Sc2ZnIn in Fm-3m; r2SCAN meta-GGA; lowest optical phonon frequency at Γ (imaginary shown as negative) 127.6 cm⁻¹
CsRbCd2P2 in P4mm; PBEsol0+SOC; lowest optical phonon frequency at Γ (imaginary shown as negative) 63.80 cm⁻¹
CaMgAsCl in R-3m, at 3 gigapascals; DFT-LDA; lowest optical phonon frequency at Γ (imaginary shown as negative) 91.12 cm⁻¹
trigonal lithium niobate, uniaxially strained by +1.2% along [0001]; r2SCAN meta-GGA; lowest optical phonon frequency at Γ (imaginary shown as negative) 156.7 cm⁻¹; mean phonon thermal conductivity κph at a temperature of 300 K 4.420 W m⁻¹ K⁻¹; 300 K lattice thermal conductivity (LTC) transverse to the c axis 3.914 W m⁻¹ K⁻¹; κL along the c axis at room temperature 5.430 W m⁻¹ K⁻¹; average lattice thermal conductivity of the isotopically pure crystal at room temperature 4.427 W m⁻¹ K⁻¹; vs measured: unstrained LiNbO3 (R3c): thermal conductivity 4.6 W/(m K), thermal conductivity 4.5 W/(m K) (single crystal, in the basal plane, 300 K), thermal conductivity 4.4 W/(m K) (single crystal, along c, 300 K)
HfV3P2 in I4mm; PET-OMAD-S (machine-learned potential); lowest optical phonon frequency at Γ (imaginary shown as negative) 126.1 cm⁻¹
InAl3Sb4 in P3m1, +3% (11-20) biaxial strain, out-of-plane dimension fixed; HSE06 hybrid DFT; lowest optical phonon frequency at Γ (imaginary shown as negative) 37.74 cm⁻¹
LiF2H in P6_3/mmc; r2SCAN meta-GGA; lowest optical phonon frequency at Γ (imaginary shown as negative) 31.69 cm⁻¹; average ε∞ 1.880; mean long-wavelength refractive index 1.371; double refraction (ne − no) 0.097; vs measured: LiF2H (R-3m): refractive index 1.319 (at 589 nm, middle principal value)
Y4PAsBiSb in P2/m; DFT (PBEsol); lowest optical phonon frequency at Γ (imaginary shown as negative) 71.68 cm⁻¹
Cd2Zn2Se3Te in C2; DFT (PBEsol); lowest optical phonon frequency at Γ (imaginary shown as negative) 46.36 cm⁻¹
Ta4GaSiN2 in P-6m2; DFT (PBEsol); lowest optical phonon frequency at Γ (imaginary shown as negative) 61.49 cm⁻¹; phonon-limited basal-plane resistivity at room temperature 40.66 micro-ohm cm; c-axis electron-phonon resistivity at room temperature 146.1 micro-ohm cm; dimensionless electron–phonon coupling λel-ph 0.681; electron mean free path at room temperature 3.298 nm
VRh in Pmma, lattice parameters set to CrRh values; SevenNet-l3i5 (machine-learned potential); lowest optical phonon frequency at Γ (imaginary shown as negative) 54.89 cm⁻¹
hcp lutetium; SG4; lowest optical phonon frequency at Γ (imaginary shown as negative) 71.23 cm⁻¹
TaAu in P4/nmm, uniaxially strained by +2.4% along [100]; PET-OMAD-S (machine-learned potential); lowest optical phonon frequency at Γ (imaginary shown as negative) 49.12 cm⁻¹
Sn3GeSe4 in Cm; r2SCAN meta-GGA; lowest optical phonon frequency at Γ (imaginary shown as negative) 18.13 cm⁻¹
YAgO2 in C2/m; MACE-MPA-0 (machine-learned potential); lowest optical phonon frequency at Γ (imaginary shown as negative) 84.83 cm⁻¹
LuWO4 in P2/c; r2SCAN meta-GGA; lowest optical phonon frequency at Γ (imaginary shown as negative) 82.09 cm⁻¹
Ga3AlP2Sb2 in P3m1; DFT (PBEsol); lowest optical phonon frequency at Γ (imaginary shown as negative) 35.32 cm⁻¹
α-VIr in Cmmm, uniaxially strained by +1.2% along [010]; r2SCAN meta-GGA; lowest optical phonon frequency at Γ (imaginary shown as negative) 119.6 cm⁻¹
rhombohedral Bi2Se3 in R-3m, -3% uniaxial strain along [0001]; rVV10; lowest optical phonon frequency at Γ (imaginary shown as negative) 41.57 cm⁻¹
HgZn3Se3Te in R3m; r2SCAN meta-GGA; lowest optical phonon frequency at Γ (imaginary shown as negative) 23.63 cm⁻¹
RhNi2Mg3 in P4/mmm; r2SCAN meta-GGA; lowest optical phonon frequency at Γ (imaginary shown as negative) 120.1 cm⁻¹
BaCaMgTe3 in Cmcm, (100) plane strained biaxially by +1.5%; DFT (PBEsol); lowest optical phonon frequency at Γ (imaginary shown as negative) 23.78 cm⁻¹; average ε∞ 6.723; mean long-wavelength refractive index 2.593
palmierite-type barium orthovanadate, (0001) plane strained biaxially by -0.5%; r2SCAN meta-GGA; lowest optical phonon frequency at Γ (imaginary shown as negative) 43.52 cm⁻¹; average ε∞ 3.693; mean long-wavelength refractive index 1.922; double refraction (ne − no) 0.010
LiAgIn2Te4 in I-4; r2SCAN meta-GGA; lowest optical phonon frequency at Γ (imaginary shown as negative) 36.06 cm⁻¹
In2AsBi in I-42d; PET-MAD-S 1.6 (machine-learned potential); lowest optical phonon frequency at Γ (imaginary shown as negative) 36.70 cm⁻¹
CoPd2Ni in P4/mmm; HSE06 hybrid DFT (remark: doubtful: it relaxed to a cell whose proportions differ from the given one's by over 8%); lowest optical phonon frequency at Γ (imaginary shown as negative) 113.6 cm⁻¹
Zr2PtS6 in P-3m1; rVV10; lowest optical phonon frequency at Γ (imaginary shown as negative) 27.10 cm⁻¹
AgSnGaF6 in P312, -3% (11-20) biaxial strain, out-of-plane dimension fixed; r2SCAN meta-GGA; lowest optical phonon frequency at Γ (imaginary shown as negative) -87.72 cm⁻¹; average ε∞ 3.024; mean long-wavelength refractive index 1.739
hcp silver; EAM (force field); lowest optical phonon frequency at Γ (imaginary shown as negative) 78.33 cm⁻¹
TaCuGe2 in P4/nmm; HSE06 hybrid DFT; lowest optical phonon frequency at Γ (imaginary shown as negative) 76.36 cm⁻¹
GaSb6P2As5 in R3m; DFT (PBEsol); lowest optical phonon frequency at Γ (imaginary shown as negative) 29.65 cm⁻¹
Ge7S2Se2Te3 in C2/m; DFT (PBEsol); lowest optical phonon frequency at Γ (imaginary shown as negative) -100.3 cm⁻¹